Formula	Space group	Functional	Result
Ce1 Fe1 I6	P-31m	r2SCAN+U+rVV10	distance to the next valence band of its spin 0.03 eV
F7 Fr2 Hg2	C2/m	r2SCAN meta-GGA	mean Bader basin volume (Fr) 38.8 Å³; mean Bader basin volume (Hg) 17.5 Å³; mean Bader basin volume (F) 16.2 Å³
In3 Ni2 Ti3	P-62m	r2SCAN meta-GGA	electrons per atom (filled shells, Ti 3d) 2.9; band centre from the Fermi level (filled shells, Ti 3d) -1.68 eV; electrons per atom (filled shells, Ni 3d) 8.8; band centre from the Fermi level (filled shells, Ni 3d) -2.23 eV; electrons per atom (filled shells, In 5s) 1.1; band centre from the Fermi level (filled shells, In 5s) -6.26 eV
WFeGe	F-43m	r2SCAN meta-GGA	mean Bader charge (W) 0.77 e; mean Bader charge (Fe) -0.53 e; mean Bader charge (Ge) -0.24 e
Pt4 Rh4 W1	P1	r2SCAN meta-GGA	resistivity times mean free path along worst axis 13.6 ×10⁻¹⁶ Ω m²
C8H6AgN3	P2_1/c	r2SCAN+rVV10	electron mass (along b) 1.4 m_e; electron mass (at 11° from a) 1.7 m_e; electron mass (at 11° from the normal to the ab plane) 4.1 m_e
Ba1 In1 O6 Os1	P312	r2SCAN meta-GGA	formation energy -1.75 eV/atom
As1 P3 Sr6	P2_1/c	r2SCAN+rVV10	calculated band gap 1.34 eV
Ag1 Cr1 S3 Sn1	Cmcm	r2SCAN meta-GGA	energy above hull 54 meV/atom; cohesive energy 3.68 eV/atom; density 4.91 g/cm³; formation energy with spin-orbit coupling -0.601 eV/atom
As1 Sb4 Se3 Y8	R-3m	r2SCAN+rVV10	states at the Fermi level 0.33 per eV per atom
TbYGeBr2	P3m1	r2SCAN+rVV10	hole mass (in the ab plane) 0.74 m_e; hole mass (along c) 17 m_e
As1 In2 P1	P-4m2	r2SCAN+rVV10	mean Bader charge (In) 0.90 e; mean Bader charge (As) -0.85 e; mean Bader charge (P) -0.95 e